Computed values

Calculations on thermal ALD of RuAl on Al-terminated RuAl(100) from Ru(dmbd)(CO)3, then Al(CH3)3 (doses: 10 Pa for 2 s then 100 Pa for 10 s, with 5 s purges, dmbd: 2,3-dimethylbutadiene) with a mean-field microkinetic model on optB88-vdW//rev-vdW-DF2 (worse than guessing on published processes) (remark: this model missed its lab check; growth from the precursor alone may be false; the model has no sink for the precursor's carbon, so any that stays limits growth; unlimited, CVD-like growth from an endless supply of gas, off the film's composition, with solid C favoured; the co-reactant alone keeps depositing its own metal) yield a net Al growth per cycle (400 °C) of 2.9 atoms/nm² and a net Ru growth per cycle (400 °C) of 0.20 atoms/nm².
With r²SCAN + T-matrix and Boltzmann transport, we obtain for tungsten at the boron position in zincblende boron phosphide (defects of charge -1 at 1×10²⁰ cm⁻³, 300 K, single-mode relaxation time approximation, no scattering by free electrons or holes) (remark: this method missed its lab check on dopants that give free carriers) a phonon frequency (below which 50% of the heat is carried) of 6.4 THz and a phonon mean free path (below which 50% of the heat is carried) of 68 nm.
Calculations on oxygen vacancy (V_O) close to the interface between amorphous HfO<sub>2</sub> and amorphous InGa<sub>3</sub>Zn<sub>2</sub>O<sub>8</sub> (6.3 Å into the amorphous InGa3Zn2O8 from interface 1, total charge +1, reaction: H in the O vacancy → the vacancy + H on a nearby anion) with r²SCAN + harmonic transition-state theory (remark: one path at one site in one model; only H's modes are counted; no tunnelling; not checked against measurements) yield a kinetic isotope effect on the forward rate, hydrogen over deuterium (at 125 °C) of 1.9 and a kinetic isotope effect on the forward rate, hydrogen over deuterium (at 400 °C) of 1.6.
With rev-vdW-DF2, we obtain for subsurface N_i in TaSi<sub>2</sub>(10-12) (Si termination) (most stable subsurface site at depths of 2.15 to 4.3 Å, 1.0 N per nm²) a largest displacement of a host atom of 0.75 Å and a strain energy of the host lattice of 0.98 eV.
With r²SCAN+rVV10, we obtain for the reaction Hf(NEtMe)4 → C12H31HfN4* + H* (by C-H scission; Hf(NEtMe)4 = tetrakis(ethylmethylamido)hafnium) at a full inhibitor layer of butanal (bound by butanal → C4H7O* + ½ H2; 3.8 per nm²), less one molecule per cell, on bare (0001) face of ruthenium (supercell area of 1.57 nm²) (remark: the inhibitors move aside, over an unknown barrier) a reacting C-H distance at the transition state of 1.47 Å, a reacting H-Ru distance at the transition state of 1.81 Å and a reacting C-Ru distance at the transition state of 3.14 Å.
Calculations on the phosphorus interstitial in HZO (space group No. 65) with DFT-HSE06 yield a distance from the P atom to its nearest neighbour, O (charge +5) of 1.55 Å, a distance from the P atom to its nearest neighbour, O (charge +3) of 1.59 Å, a distance from the P atom to its nearest neighbour, O (charge -1) of 1.84 Å, a distance from the P atom to its nearest neighbour, Hf (charge -3) of 2.51 Å, a distance from the P atom to its nearest neighbour, Hf (charge -4) of 2.50 Å and a distance from the P atom to its nearest neighbour, Hf (charge -5) of 2.46 Å.
Calculations on a Pca2_1 ZrO<sub>2</sub> (011) slab in vacuum (8 cation layers) (polar along c, peroxide formed by adding 3 O to each face of the 38 Å² cell) with PBEsol on r²SCAN+rVV10 geometries (remark: not checked against measurements; includes the effect of the field from its faces' net charge; rough, as the bare film leaves this phase) yield an energy change from the bare film (per O added as a peroxide, taking up O2, negative if favorable) of 0.603 eV.
Calculations on a freestanding (110) thin film (t = 0.67 nm) of rhodium (space group No. 225) (5-atomic-layer slab, ordered H adsorption on the top side at a coverage of 9.8 × 10¹⁴ atoms/cm²) with PBEsol on rescaled r²SCAN geometries (remark: functionals differ widely on its moments) yield a largest atomic magnetic moment of 0.00 μB.
With r²SCAN+rVV10//rev-vdW-DF2, we obtain for the reaction AlH3(N(CH3)3)(g) + IrF6(g) → Ir(s) + AlF3(g) + N(CH3)3(g) + 3 HF(g) (remark: this method missed its lab check, putting depositions too far uphill) an electronic reaction energy of -9.66 eV, a reaction free energy with each gas at 1 bar (200 °C) of -11.61 eV, a reaction free energy with each gas at 1 bar (300 °C) of -12.03 eV and a reaction free energy with each gas at 1 bar (400 °C) of -12.46 eV.
Calculations on a Zn atom (bonded to 5 O; 3.31 Å from the defect) at interstitial H (charge -1; as a hydroxyl; nearest metals Zn at 2.3 Å, In at 2.6 Å, Ga at 2.7 Å, In at 2.8 Å and Ga at 2.8 Å) in a-In–Ga–Zn–O with cation ratio In:Ga:Zn = 1:1:4 with DFT-r2SCAN (remark: such values missed their lab check; a learned potential made the glass; it may ionize in a larger cell; metals trap two of the electrons, and in HSE06 such forms are almost never as stable as charge +1) yield a quadrupole coupling C_Q of ⁶⁷Zn of -17.0 MHz and a field-gradient asymmetry η of 0.13.
With r²SCAN+rVV10, we obtain for P42/nmc tetragonal ZrO<sub>2</sub> containing 12.5% titanium on the metal sites (polar-phase (001) in-plane lattice, ε<sub>∥</sub> = 0%, this phase in its lowest-energy epitaxial orientation, single quasirandom Zr<sub>28</sub>Ti<sub>4</sub>O<sub>64</sub> supercell) (remark: the tetragonal cell is distorted, and is tetragonal only on average) a density of 5.845 g/cm³ and an effective polar phonon frequency of 207 cm-1.
Calculations on an O atom (bonded to H and C) of intact adsorbed EtCOOH on clean (110) surface of NiAl (θ = 1.08 nm⁻²) with RPBE ΔSCF on r²SCAN+rVV10 geometries (remark: its lab check passed, but had no case like this) yield a core-level O 1s binding energy (from the Fermi level, calibrated to one measured line) of 533.57 eV.
Calculations on the (10-10) 180° domain wall in wurtzite CdSe (zigzag IDB*, -3% biaxial strain in the c-plane) with DFT-r2SCAN (remark: not checked against measurements) yield a wall energy of 117.1 mJ/m², a barrier for the whole wall to move one step of 224.0 mJ/m² and a change in polarization across the wall of 106.9 μC/cm².
Calculations on the aqueous cleavage of the Si-N bond of Si(OH)-NH at a corner of the cage Si4(NH)6, whose other corners bear H (a cluster model of silicon nitride) by acid hydrolysis with H3O⁺ (plus 3 explicit H2O, etchant conc. 1 M, proceeding associatively) with ωB97M-V/SMD//B3LYP-D4 (remark: this method missed its lab check) yield an electronic energy of the reactant complex relative to the separated reactants of -92.2 kJ/mol, an electronic energy of the first transition state relative to the separated reactants (Si-O forms) of -75.3 kJ/mol, an electronic energy of the intermediate relative to the separated reactants (adduct) of -87.8 kJ/mol, an electronic energy of the second transition state relative to the separated reactants (Si-N breaks and H transfer) of -79.1 kJ/mol and an electronic energy of the product complex relative to the separated reactants of -185.7 kJ/mol.
With CCSD(T)//ωB97X-D3(BJ), we obtain for non-resonant production of the Al⁺/H⁻ ion pair by electron impact on gaseous AlH (remark: not checked against measurements) a thermochemical threshold energy at 0 K of 8.30 eV.
With r²SCAN with semicore states, we obtain for an O atom (bonded to 1 Ga and 3 Zn at 1.84 to 2.12 Å) in non-crystalline Ga-Zn oxide of metal composition Ga:Zn = 1:1 (melt-quench model no. 2, without defects) (remark: such values missed their lab check; a learned potential made the glass) a quadrupole coupling C_Q of ¹⁷O of -3.81 MHz.
With r²SCAN+rVV10//rev-vdW-DF2, we obtain for C2 adsorbed on the (131) surface of C54-phase TiSi<sub>2</sub> with mixed Si/Ti termination (lattice parameters a < b < c) (remark: the same calculation in rev-vdW-DF2 missed its lab check) a formation energy (against CH4(g) and H2(g)) of 3.13 eV.
Calculations on interstitial fluorine diffusion in Al1 Sc1 (space group No. 221) (rate-limiting transition state for 3D diffusion, F with 1 Al and 2 Sc neighbors) with DFT-r2SCAN yield a vibrational energy ħω of F in the fixed host (lower of two modes across the path) of 42 meV and a vibrational energy ħω of F in the fixed host (higher of two modes across the path) of 51 meV.
With LAK on r²SCAN geometries, we obtain for an O atom (bonded to 2 Ga and 1 Zn; 3.13 Å from the defect) at an O vacancy holding one H (charge +1; as H on metal; the missing O was bonded to 1 Ga and 2 Zn; nearest metals Zn at 1.8 Å, Zn at 2.6 Å, Ga at 3.5 Å, Zn at 3.6 Å and Zn at 3.6 Å) in a-InGaZnO<sub>4</sub> (remark: such values missed their lab check; a learned potential made the glass; includes a lasting rearrangement of the glass; the sign means little, as η is near 1) a quadrupole coupling C_Q of ¹⁷O of 3.93 MHz.
With rev-vdW-DF2, we obtain for a layer of SiCl adsorbed on the nickel/silicon-terminated (010) face of NiSi (indexed with b < a < c) (A = 1.16 nm²) a work function (0.9 per nm²) of 5.17 eV, a mean Bader charge per adsorbate (0.9 per nm²) of 0.10 e, a work function (6.9 per nm²) of 5.65 eV, a mean Bader charge per adsorbate (6.9 per nm²) of 0.16 e, a work function (7.8 per nm²) of 5.50 eV and a mean Bader charge per adsorbate (7.8 per nm²) of 0.15 e.
Calculations on the reaction O-H* + Ru(EtCp)2 → O-Ru(EtCp)* + EtCpH (Ru(EtCp)2 = bis(ethylcyclopentadienyl)ruthenium) at a full inhibitor layer of pivalic acid (bound by tBuCOOH + OH* → C5H9O2* + H2O; 2.8 per nm²) on amorphous SiO2 with 4.1 OH per nm² (1.45 nm² cell) with r²SCAN+rVV10 (remark: not checked against measurements; one patch of a glass that a learned potential made; the slab has a lower form) yield a transition-state energy (relative to the separated reactants) of 2.68 eV, an activation barrier (from the adsorbed state) of 3.34 eV, a reaction energy (from the separated reactants to the adsorbed products) of 1.97 eV and a reaction energy (from the separated reactants to the separated products) of 1.98 eV.
Calculations on polar orthorhombic (Pca21) ZrO<sub>2</sub> with Ce on 9.38% of the cation sites (no applied stress, random alloy modelled by one Zr<sub>29</sub>Ce<sub>3</sub>O<sub>64</sub> SQS, single-domain, axis convention: 1 the longest axis, 3 parallel to P on the fluorite-referenced branch) with DFT-PBEsol (remark: not checked against measurements) yield an elastic constant C11 of 346 GPa, an elastic constant C22 of 369 GPa, an elastic constant C33 of 360 GPa, an elastic constant C23 of 131 GPa, an elastic constant C13 of 116 GPa and an elastic constant C12 of 143 GPa.
With r²SCAN + SOC + Boltzmann transport with a constant mean free path, we obtain for Nb3S4 (space group P63/m) (r2SCAN structure) (remark: the same calculation in r2SCAN missed its lab check; the mean Hall coefficient's sign depends on the scattering that is assumed; so anisotropic that a polycrystal's value can lie far from the mean) an ordinary weak-field Hall coefficient at 295 K (negative if electron-like) (field along a) of 1.52 ×10⁻¹⁰ m³/C, an ordinary weak-field Hall coefficient at 295 K (negative if electron-like) (field along c) of 16.4 ×10⁻¹⁰ m³/C and an ordinary weak-field Hall coefficient at 295 K (negative if electron-like) (averaged over directions) of 6.50 ×10⁻¹⁰ m³/C.
Calculations on C in place of N at the 180° domain wall on (21-30) in wurtzite AlN (an IDB* with a kink every 2½ cells, whose step moves those kinks, at +2% biaxial strain across the polar axis, charge -1, one defect per 82 Å² of wall) with LDA on r²SCAN+rVV10 geometries (remark: not checked against measurements; uncorrected for its images' field, which can attract the wall) yield a barrier for the wall to step through the defect (easier direction) of 0.620 eV, a barrier for the wall to step through the defect (harder direction) of 0.620 eV, a highest overall climb for the wall to pass the defect (easier direction) of 0.804 eV and a highest overall climb for the wall to pass the defect (harder direction) of 0.817 eV.
In the lab, SiC (4H, P63mc) shows a defect level below the conduction band of 1.45 eV (for W, deep donor (+/0), approximate optical photoionization threshold, photo-induced absorption threshold). With r²SCAN with HSE06 band edges, we obtain for W on C's site in 4H-SiC (space group P63mc) (on the 2b site with 4 Si neighbours at a mean 1.88 Å) (remark: spin-orbit coupling matters here, and is left out; less sure for a partly filled d or f shell; the host's gap may be too narrow) a transition level above valence band (+2/+1) of 1.30 eV, a transition level below conduction band (+2/+1) of 1.83 eV, a transition level above valence band (+1/0) of 1.87 eV, a transition level below conduction band (+1/0) of 1.27 eV, a transition level above valence band (0/-1) of 2.99 eV and a transition level below conduction band (0/-1) of 0.15 eV.
With HISS, we obtain for H interstitial in 2:2:1 (In:Ga:Zn) amorphous In-Ga-Zn oxide (N = 168 atoms, sample 8) (remark: a learned potential made the glass; not checked against measurements) a transition level below conduction band (+1/-1, between each charge's most stable site, counting only the hydride at -1) of -0.44 eV and a transition level below conduction band (+1/-1, between each charge's most stable site) of -0.33 eV.
Calculations on nickel at the strontium position in cubic strontium titanate (space group No. 221) with DD-RSH-CAM (remark: less sure for a partly filled d or f shell; this method missed its lab check) yield a transition level above valence band (+2/+1) of 0.62 eV, a transition level below conduction band (+2/+1) of 3.65 eV, a transition level above valence band (+1/0) of 1.02 eV and a transition level below conduction band (+1/0) of 3.25 eV.
Calculations on Cl on O's site in amorphous In-Ga oxide (In:Ga = 1:2) (at an O site originally bonded to Ga at 1.79 Å, Ga at 1.83 Å) with HSE06 (relaxed in HSE06) (remark: a learned potential made the glass; not checked against measurements; one site in one model) yield a transition level below conduction band (+1/-1) of -0.12 eV.
With PBEsol with a finer k-mesh on r²SCAN+rVV10 geometries, we obtain for a CoAl(001)/PbTiO<sub>3</sub>(001)/CoAl(001) capacitor (P4mm film, Co-terminated electrodes) under short-circuit boundary conditions (ferroelectric thickness 17 cation layers, PbO terminal planes, CsCl-structure CoAl contacts strained to match the film, ideally abrupt interfaces, one domain) (remark: the same calculation in r2SCAN+rVV10 missed its lab check; sensitive to spin; carriers spilled into the film in r2SCAN+rVV10, so barriers and fields reflect a pinned band edge, not the interface; includes any change in the interface's bonding) a change in the electron barrier on polarization switching (pointing away from the electrode minus toward it) of 0.66 eV.
With HSE06 (relaxed in HSE06), we obtain for O-site N in amorphous In-Ga mixed oxide ([In]:[Ga] = 2:1) (O site with Ga–O = 1.90 Å and In–O = 2.03, 2.18 Å before defect formation) (remark: a learned potential made the glass; not checked against measurements, and a related check on crystals missed; one site in one model) a reaction energy of filling the O vacancy (negative if favourable) (from ½N2, charge 0 when empty and -1 when filled, Fermi level at the conduction band minimum) of 1.54 eV and a reaction energy of filling the O vacancy (negative if favourable) (from ½N2, charge +2 when empty and -1 when filled, Fermi level at the conduction band minimum) of 1.87 eV.
With DFT-r2SCAN, we obtain for vacancy-mediated iron diffusion in titanium trialuminide (space group No. 139) (substitutional on the Al site, paired with an Al vacancy, chemical potentials limited by the elemental phases or spontaneous vacancy formation, competing compounds neglected) (remark: this method missed its lab check; an upper bound; diffusion in real samples may be far faster) an activation energy of diffusion with equilibrium vacancies (Ti-rich) of 2.89 eV and an activation energy of diffusion with equilibrium vacancies (Al-rich) of 3.47 eV.
Calculations on a pair made of silicon at the indium position and an indium monovacancy in c-indium oxide (in the most stable geometry along its diffusion pathway) with DFT-r2SCAN (remark: a rival form or path lies close; not checked against measurements) yield a lowest principal value of the elastic dipole (positive if it expands the crystal) (charge -2, Fermi level at the valence band top) of -10.5 eV, a middle principal value of the elastic dipole (positive if it expands the crystal) (charge -2, Fermi level at the valence band top) of 0.0 eV and a highest principal value of the elastic dipole (positive if it expands the crystal) (charge -2, Fermi level at the valence band top) of 10.9 eV.